Computed values

We ran ωB97M-V//ωB97X-D3(BJ) on the gas-phase dissociation SnCl2(NMe2) → SnCl2 + NMe2 (remark: not checked against measurements) and found that its energy required to break the bond at T = 0 K is 1.03 eV. We ran PBE0-D3(BJ)/SMD//B3LYP-D4 on H2O2-mediated oxidation of the silicon model compound Si(SiH3)(OH)2–H at the Si–H bond in aqueous solution (stepwise oxidation mechanism, 3 additional explicit waters, etchant concentration 1 mol/L) (remark: this method missed its lab check) and found that its free energy of activation ΔG_act (25 °C, max. rise from reactants or any prior minimum) is 99.7 kJ/mol and its log₁₀(k_TST/s⁻¹) per bond (25 °C, [etchant] = 1 M) is -4.7. We ran ωB97M(2)//PBE0-D3(BJ) on the gas-phase reaction HfCl3(dmp) → HfCl3 + dmp (dmp: 3-dimethylaminopropyl) (remark: not checked against measurements) and found that its bond dissociation enthalpy at 298 K is 408.9 kJ/mol. We ran rev-vdW-DF2 on C2 adsorbed on Ru(0001) already carrying 7.9 O adatoms per square nanometre (slab area 1.02 × 10⁻¹⁴ cm² per cell) (remark: this method missed its lab check on clean surfaces; the layer rearranges into a higher form than its reference, and a lower one may exist) and found that its ΔE_form (ref. CH4(g) and H2(g)) is 4.21 eV and its ΔΔE_ads vs. clean surface (positive = weaker binding) is 1.27 eV. We ran r2SCAN+rVV10 on the band of the N-C stretch of CH3 bonded to N (mixed with the N-C stretch of CH2 bonded to C and N; skeletal bend at Hf bonded to three N and O; the 2nd highest in wavenumber of 3 such; one mode per cell) at the reacting site after the step O-H* + Hf(NEtMe)4 → O-Hf(NEtMe)3* + HNEtMe on amorphous SiO2 with 4.1 OH/nm² (computational cell 1.5 nm² in area) (remark: such values missed their lab check in r2SCAN+rVV10; one small patch, and a learned potential made the glass; the product may have lower forms) and found that its ν̃_harm is 1138 cm^-1. We ran DFT (PBEsol) on one Cu atom coadsorbed with 0.25 monolayer of N on Rh(111) (remark: not checked against measurements; the added element's arrangement is assumed) and found that its activation energy for adatom hopping along the easiest direction is 0.269 eV. When the reaction Cl* + H* → HCl(g) (recombinative desorption) at neighbouring atoms of two dimers in one row (Si-Cl and Si-H) on otherwise clean Si(001)-(2×1) with one subsurface Sb atom directly below the reaction site (slab model with a 2.36 nm² lateral cell) is calculated with rev-vdW-DF2//r2SCAN+rVV10 (remark: r2SCAN+rVV10 missed its lab check on barriers; the saddle may be that of another motion), the activation energy is 2.26 eV, the reverse activation barrier measured from the adsorbed final state is 0.07 eV and the overall energy barrier including desorption (largest rise from any state to a later one) is 2.59 eV. We ran rev-vdW-DF2 on TaHBr4 on the Al-terminated (110) surface of Al3Ta (remark: this method missed its lab check) and found that its energy of formation from Ta(s), HBr(g) and H2(g) is -5.70 eV. We ran r2SCAN+rVV10 on the reaction Mo(NtBu)2(NMe2)2 → Mo(NtBu)(NMe2)2* + NtBu* (Mo(NtBu)2(NMe2)2 = bis(tert-butylimido)bis(dimethylamido)molybdenum) at a full inhibitor layer of pyridine (bound by pyridine → C5H4N* + ½ H2; 4.7 per nm²) on bare tungsten(110) (1.48 nm² of surface per supercell) (remark: not checked against measurements; a surface atom is drawn up, over an unknown barrier; from a constrained structure, not a true saddle) and found that its saddle-point energy relative to the isolated reactants is 5.65 eV, its activation barrier from the adsorbed state is 6.39 eV and its ΔE‡ shift of the TS level by the inhibitor (inhibited − uninhibited, best site on each) is 10.83 eV. When the reaction [C6H6N]* + MoO2Br2 → Br* + [C6H6N]MoO2Br at a full inhibitor layer of aniline (bound by aniline + OH* → C6H6N* + H2O; 4.5 per nm²) on amorphous Al2O3 with 7.2 OH/nm² (1.11 nm² of surface per supercell) is calculated with r2SCAN+rVV10 (remark: not checked against measurements; from a constrained structure, not a true saddle; one patch of a glass that a learned potential made; the slab has a lower form; the top may be a constrained point on the way into the layer), the saddle-point energy relative to the isolated reactants is 1.09 eV. We ran LC-ωPBE-D3(BJ)/SMD//B3LYP-D4 with no outer waters on the aqueous conversion of [Ni(C2H4NO2)2(H2O)2] (octahedral, triplet, ligand bound by 2 amine N and 2 carboxyl O) to [Ni(C2H4NO2)2] (square planar, singlet, ligand bound by 2 amine N and 2 carboxyl O) (balanced by liquid water; ligand, in any protonation state: glycinate) (remark: not checked against measurements) and found that its ΔG°(25 °C) is 14.3 kJ/mol. We ran r2SCAN+rVV10//rev-vdW-DF2 on NH3* + F* → NH2* + HF* over Ir(111) at an F precoverage of 13.6 per nm² (slab area 1.03 × 10⁻¹⁴ cm² per cell) (remark: the same calculation in rev-vdW-DF2 missed its lab check on clean surfaces' barriers; only an estimate, as no saddle converged) and found that its Ea relative to separately adsorbed reactants is 1.29 eV and its change in apparent activation energy relative to the clean surface, both measured from the gas phase is -1.56 eV.